Calculations on tellurium(VI) oxide (TeO₃) (R3̄c) (biaxial ε_∥ = -2%, (0001) plane) with GGA-PBEsol yield an energy relative to the unstrained structure of 4.559 meV per atom and an avg. in-plane stress (+ = tension) of -2.856 GPa.
Calculations on Cu₂CdSnSeTe₃ (Cm) (ε_[010] = +3%, uniaxial) with r²SCAN yield an energy relative to the unstrained structure of 4.545 meV per atom and a tension-positive uniaxial stress of 1.671 GPa.
With LDA, we obtain for GeSi₃ (I4̄2d) (ε_[100] = -1.5%, uniaxial) an energy relative to the unstrained structure of 1.672 meV per atom and a tension-positive uniaxial stress of -1.732 GPa.
With CHGNet 0.3.0+D3(BJ) (machine-learned potential), we obtain for strontium tin oxide (SrSnO₃) (Cmcm) (ε_[100] = -0.8%, uniaxial) an energy relative to the unstrained structure of 0.548 meV per atom and a tension-positive uniaxial stress of -1.651 GPa.
With PET-OMAD-S (machine-learned potential), we obtain for AgAl₃As₂Te₂ (P4̄m2) (biaxial ε_∥ = +0.8%, (100) plane) an energy relative to the unstrained structure of 1.081 meV per atom and an avg. in-plane stress (+ = tension) of 0.823 GPa.
Calculations on MgHgZn₂Se₄ (P4̄m2) (biaxial ε_∥ = -1.5%, (001) plane) with WC yield an energy relative to the unstrained structure of 1.703 meV per atom and an avg. in-plane stress (+ = tension) of -0.754 GPa.
With PET-OMat-S (machine-learned potential), we obtain for Fe₅Al₄Si (P4/mmm) (biaxial ε_∥ = -3%, (110) plane) an energy relative to the unstrained structure of 26.30 meV per atom and an avg. in-plane stress (+ = tension) of -13.08 GPa.
With PET-OMAD-S (machine-learned potential), we obtain for InAl2GaAs2Sb2 (Pm) (-1.5% biaxial strain in the (010) plane) an energy relative to the unstrained structure of 3.850 meV per atom and an avg. in-plane stress (+ = tension) of -1.526 GPa.
Calculations on cinnabar-type mercury monoxide (ε_[0001] = +2.4%, uniaxial) with rVV10 yield an energy relative to the unstrained structure of 1.476 meV per atom and a tension-positive uniaxial stress of 1.181 GPa.
With PET-OMAD-S (machine-learned potential), we obtain for chromium tetraboride (CrB₄) (Immm) (biaxial ε_∥ = -1.6%, (001) plane) an energy relative to the unstrained structure of 7.248 meV per atom and an avg. in-plane stress (+ = tension) of -10.39 GPa.
With LDA, we obtain for PbSi₅ (C2/m) (biaxial ε_∥ = +1.2%, (001) plane) an energy relative to the unstrained structure of 3.176 meV per atom and an avg. in-plane stress (+ = tension) of 1.896 GPa.
With r²SCAN+D4, we obtain for RbMgTlF₄ (I4mm) (biaxial ε_∥ = -2.4%, (001) plane) an energy relative to the unstrained structure of 6.858 meV per atom and an avg. in-plane stress (+ = tension) of -2.977 GPa.
With r²SCAN, we obtain for CaSnO3 (R-3) (-2% biaxial strain in the (0001) plane) an energy relative to the unstrained structure of 10.57 meV per atom and an avg. in-plane stress (+ = tension) of -6.415 GPa.
With GGA-PBEsol, we obtain for FrGaO₂ (I4̄2d) (biaxial ε_∥ = -1.2%, (001) plane) an energy relative to the unstrained structure of 1.339 meV per atom and an avg. in-plane stress (+ = tension) of -0.992 GPa.
With MACE-MPA-0+D3(BJ) (machine-learned potential), we obtain for antiperovskite Sr₃SnO (+1.6% uniaxial deformation along [001], cell otherwise fixed) an energy relative to the unstrained structure of 1.956 meV per atom and a tension-positive uniaxial stress of 1.441 GPa.
With GGA-PBEsol, we obtain for zinc indium selenide (ZnIn₂Se₄) (P4̄2m) (biaxial ε_∥ = +1%, (001) plane) an energy relative to the unstrained structure of 0.797 meV per atom and an avg. in-plane stress (+ = tension) of 0.474 GPa.